{"compound": "Sr2ScSbO6", "space_group": "P21/c", "expt.": "Sr2ScSbO6 (tetragonal): density = 5.49 g/cm³", "method": "DFT (r2SCAN)", "density [g/cm³]": 5.58, "E_compound − E_competing phases [meV/atom]": -94, "cohesive energy of the solid [eV/atom]": 5.69}
{"compound": "KNaTa2O6", "space_group": "Fm-3m", "method": "DD-RSH-CAM with spin-orbit coupling", "theoretical DD-RSH-CAM Eg(min. direct) − Eg(fundamental) [eV]": 0.00}